- low-cristobalite SiO₂(101) (single-silanol coverage: 4.9 nm⁻²), band of the bend of CH bonded to two C and Ru (mixed with the C-C stretch of CH bonded to two C and Ru; the 3rd highest in wavenumber of 5 such; 2 modes per cell) at the reacting site after the step O-H* + Ru(EtCp)(dmpd) → O-Ru(EtCp)* + Hdmpd (dmpd = 2,4-dimethylpentadienyl), cell area 1.6 nm²: rev-vdW-DF2 (remark: not checked against measurements; the product may have lower forms) IR intensity per cell from the dynamic dipole normal to the surface 0.9 km/mol
- clean, 2×1-reconstructed (001) face of silicon, band of the Si-Si stretch of SiH3 bonded to Si (one mode per cell) at the reacting site after the step Si2H6(g) → Si2H5* + H* (at the two atoms of one dimer (bare Si and bare C)), cell area 2.4 nm²: rev-vdW-DF2 (remark: not checked against measurements; the product may have lower forms) IR intensity per cell from the dynamic dipole normal to the surface 2.6 km/mol